Mg$_{4}$PtCu$_{3}$ [No. 123]
functional: DFT (PBEsol)
volume: 15 Å³/atom

C$_{18}$H$_{4}$F$_{4}$N$_{4}$O$_{4}$ [No. 2]
functional: r2SCAN+D4
volume: 11 Å³/atom

AgGaP$_{2}$SeS$_{5}$ [No. 1]
functional: PET-MAD-S 1.6+D3(BJ) (machine-learned potential)
volume: 21 Å³/atom

La3CuN3 [P4/mmm]
functional: vdW-DF2
volume: 19 Å³/atom

Cd$_{2}$Sn$_{2}$PSb$_{3}$ [No. 5]
functional: MACE-MPA-0+D3(BJ) (machine-learned potential)
volume: 32 Å³/atom

BaZnGa$_{2}$In [No. 119]
functional: PET-MAD-S 1.6 (machine-learned potential)
volume: 24 Å³/atom

MnZrO3 [R3c], -0.75% biaxial strain in the (0001) plane
functional: rigid-ion Morse (force field)
volume: 12 Å³/atom

NaLaZr$_{2}$O$_{6}$ [No. 146]
functional: r2SCAN-L
volume: 14 Å³/atom

TlCoCl$_{3}$ [No. 194], spins parallel
functional: WC
volume: 23 Å³/atom

Hf$_{2}$ZrCo [No. 36]
functional: HSE06 hybrid DFT
volume: 20 Å³/atom

In$_{2}$SnSe$_{3}$ [No. 11]
functional: rev-vdW-DF2
volume: 27 Å³/atom

Fe$_{5}$Co$_{2}$Ni [No. 139], +2% biaxial strain in the (001) plane
functional: DFT (PBEsol)
volume: 11 Å³/atom